{"compound": "Hg2BeTe3 (mercury beryllium telluride)", "space_group": "Imm2, #44", "method": "r2SCAN", "hydrostatic piezoelectric coefficient [pC/N]": 1.19, "least principal strain coefficient in a field along the polar axis [pC/N]": -2.2, "largest piezoelectric shear coefficient [pC/N]": 5.4, "largest coupling of a shear thickness vibration [%]": 0.5}
{"compound": "MgHf4O9 (magnesium hafnium oxide)", "space_group": "C2/m, #12", "method": "r2SCAN", "computed band gap [eV]": 4.29}
{"compound": "LiBaSb (lithium barium antimonide)", "space_group": "P63/mmc, #194", "system": "temperature: 300, mass of: Li, mass: 28.0", "method": "Boltzmann equation in r2SCAN+rVV10, with Li's mass set to 28", "mean lattice thermal conductivity at 300 K by the Boltzmann equation in r2SCAN, with one element's mass changed [W/(m K)]": 2.68, "lattice thermal conductivity in its best direction at 300 K by the Boltzmann equation in r2SCAN, with one element's mass changed [W/(m K)]": 2.79, "lattice thermal conductivity in its worst direction at 300 K by the Boltzmann equation in r2SCAN, with one element's mass changed [W/(m K)]": 2.46, "ratio of the best direction's lattice thermal conductivity to the worst's at 300 K by the Boltzmann equation in r2SCAN, with one element's mass changed": 1.13, "mean lattice thermal conductivity with one isotope of each element at 300 K by the Boltzmann equation in r2SCAN, with one element's mass changed [W/(m K)]": 2.71, "mean width of the phonons, as a share of their frequency, at 300 K by the Boltzmann equation in r2SCAN, with one element's mass changed [%]": 1.56}
{"compound": "BT2 (BaTi2O5)", "space_group": "Cmcm, #63", "system": "gap: HSE06, wavelength: 589, thickness: 500", "method": "r2SCAN", "computed Kane energy of the transition across the least direct gap [eV]": 0.00}
{"compound": "Ta-Tc compound TaTc", "space_group": "Pm-3m, #221", "method": "r2SCAN", "formation energy [eV/atom]": -0.58}
{"compound": "LiAsTeO6", "space_group": "P-31c, #163", "method": "r2SCAN", "density [g/cm³]": 5.05, "energy above competing phases [meV/atom]": -7, "cohesive energy [eV/atom]": 4.01}
{"compound": "Rh4SnSb", "space_group": "Pmn21", "method": "r2SCAN", "spin polarisation of the current, negative for the minority spin [%]": 0.00, "lowest plasma frequency of any direction [eV]": 2.42, "highest plasma frequency of any direction [eV]": 2.95, "resistivity times mean free path [10⁻¹⁶ Ω m²]": 18.9, "resistivity times mean free path, along the best axis [10⁻¹⁶ Ω m²]": 15.0, "resistivity times mean free path, along the worst axis [10⁻¹⁶ Ω m²]": 22.2}
{"compound": "GeNb3S6", "space_group": "P63/mcm", "method": "r2SCAN", "net magnetic moment [μB/atom]": 0.00}
{"compound": "Ca-Ag-Ga compound Ca3Ag4Ga4", "space_group": "Immm, #71", "system": "non-spin-polarized", "method": "r2SCAN", "volume [Å³/atom]": 21.4}
{"compound": "Gd5Y3O12", "space_group": "I212121", "system": "temperature: 300, grain: 20, mass of: Gd, mass: 88.9", "method": "Boltzmann equation in r2SCAN, with Gd's mass set to 88.9", "remark": "without scattering by spins", "mean lattice thermal conductivity at 300 K by the Boltzmann equation in r2SCAN, with one element's mass changed [W/(m K)]": 11.56, "lattice thermal conductivity in its best direction at 300 K by the Boltzmann equation in r2SCAN, with one element's mass changed [W/(m K)]": 11.69, "lattice thermal conductivity in its worst direction at 300 K by the Boltzmann equation in r2SCAN, with one element's mass changed [W/(m K)]": 11.43, "ratio of the best direction's lattice thermal conductivity to the worst's at 300 K by the Boltzmann equation in r2SCAN, with one element's mass changed": 1.02, "mean lattice thermal conductivity with one isotope of each element at 300 K by the Boltzmann equation in r2SCAN, with one element's mass changed [W/(m K)]": 11.59, "lattice thermal conductivity along a at 300 K by the Boltzmann equation in r2SCAN, with one element's mass changed [W/(m K)]": 11.69}
{"compound": "Ta2GaSb3 (tantalum gallium antimonide)", "space_group": "P-4m2, #115", "system": "(101)-oriented surface", "method": "r2SCAN", "surface energy [J/m2]": 1.27}
{"compound": "spinel magnesium cobaltite", "method": "Boltzmann equation in r2SCAN", "ratio of the best direction's lattice thermal conductivity to the worst's at 300 K by the Boltzmann equation in r2SCAN": 1.00, "lattice thermal conductivity in its worst direction at 300 K by the Boltzmann equation in r2SCAN [W/(m K)]": 64.22, "mean width of the phonons, as a share of their frequency, in r2SCAN at 300 K [%]": 0.4, "mean lattice thermal conductivity at 300 K by the Boltzmann equation in r2SCAN [W/(m K)]": 64.22}